Calculated properties

Calculations on the product complex of the gas-phase ligand exchange BBr2CH2CH3 + Zn(C2H5)2 → BBr(CH2CH3)2 + Zn(C2H5)Br (singlet) with ωB97X-D3(BJ) yield a r(Zn–Br) for the bond made in the reaction of 2.43 Å and a Zn–Br Mayer BO (bond made in the reaction) of 0.64.